Simulation summary

| Compound | Space group | Theory | Shear modulus [GPa] | Young's modulus [GPa] | Poisson ratio | Density [g/cm³] | Hydrostatic bulk modulus [GPa] | Universal anisotropy index |
|---|---|---|---|---|---|---|---|---|
| C6H4BaN2O5 | P-1 | r²SCAN+rVV10 | 9.7 | 25.9 | 0.34 | 2.62 | 25.0 | 1.7 |